When Ag2CuNTe4 in P-42c is calculated with HSE06 (remark: doubtful: it includes the strain energy of another functional's geometry), the formation energy per atom is 0.32 eV per atom.
We ran vdW-DF2 on NbAg2 in Immm and found that its formation energy per atom is 0.34 eV per atom.
We ran PET-OMat-S (machine-learned potential) on Pt3Fe in I4/mmm ((001) in-plane biaxial strain of +1.5%) and found that its E_strained − E_unstrained is 4.214 meV/atom and its average in-plane stress (σxx + σyy)/2 (tensile > 0) is 3.005 GPa.
When SnTa4C2As in P-6m2 ((0001) in-plane biaxial strain of +1.6%) is calculated with PBEsol, the electronic DOS in a window of about ±0.2 eV centered on the Fermi energy is 0.379 states/eV per atom, the E_strained − E_unstrained is 5.024 meV/atom and the average in-plane stress (σxx + σyy)/2 (tensile > 0) is 3.408 GPa.
We ran PBEsol+D3(BJ) on In3AgP2Te2 in P-4m2 and found that its V/N is 28.1 Å³ per atom.
When RhAl2Cu2 in P4/m (-1.5% biaxial strain in the (001) plane) is calculated with PBEsol, the lattice constant a is 6.124 angstrom, the unit-cell parameter c is 3.442 angstrom, the calculated density is 7.306 g/cm³, the nearest-neighbor distance averaged over all atoms is 2.553 angstrom, the shortest Cu–X distance (X in the first shell) is 2.537 angstrom and the longest Cu–X distance (X = first-shell neighbor) is 2.789 angstrom.
We ran PBEsol on SnGe5S6 in P2/m and found that its formation energy per atom is -0.29 eV per atom.
When Al2CuNi in P4/mmm ((001) in-plane biaxial strain of -1%) is calculated with r²SCAN, the electronic DOS in a window of about ±0.2 eV centered on the Fermi energy is 0.216 states/eV per atom, the avg. Fermi velocity vF is 9.304 10⁵ m/s, the E_strained − E_unstrained is 1.305 meV/atom and the average in-plane stress (σxx + σyy)/2 (tensile > 0) is -1.723 GPa.